Computed values

InNHF in #31 by HSE06+D3 → formation energy per atom -1.0 eV atom⁻¹
PaFe4P12 (protactinium iron phosphide) in #204 by r²SCAN → formation energy per atom -0.6 eV atom⁻¹
Sc2Ti2C3 in C2/m by r²SCAN → formation energy per atom -0.8 eV atom⁻¹
Ca2BiScO6 (calcium bismuth scandium oxide) in #14 by r²SCAN → formation energy per atom -2.7 eV atom⁻¹
Cs2K3Li3BaMgNi2As4S4 in #2 by r2SCANh → formation energy per atom -1.1 eV atom⁻¹
MgAg7BeIn23As16Se16 in #1 by HSEsol → formation energy per atom -0.5 eV atom⁻¹
NbIO6 in #148 by HSE06 → formation energy per atom -1.2 eV atom⁻¹
Sc2Mo3O12 (scandium molybdenum oxide) in #167 by r²SCAN → formation energy per atom -2.7 eV atom⁻¹
Sr2Ca5Zn2As2Se6 in #164 by r2SCAN+rVV10 → formation energy per atom -1.9 eV atom⁻¹
La2ThTa2N6 (lanthanum thorium tantalum nitride) in #139 by r²SCAN → formation energy per atom -1.7 eV atom⁻¹
Ga7Ge9Te8 in #160 by LDA → formation energy per atom -0.2 eV atom⁻¹
CsLiPt8Cd2In13 in #129 by r2SCAN+rVV10 → formation energy per atom -0.5 eV atom⁻¹
MgIr2P2 in I4/mmm by r²SCAN → formation energy per atom -0.5 eV atom⁻¹
Al3BN4 in Cm by r²SCAN → formation energy per atom -1.3 eV atom⁻¹
MnAuBi3 in P21/m by r²SCAN → formation energy per atom 0.1 eV atom⁻¹
LiTlZn2S4 (lithium thallium zinc sulfide) in #121 by r2SCAN+rVV10 → formation energy per atom -0.9 eV atom⁻¹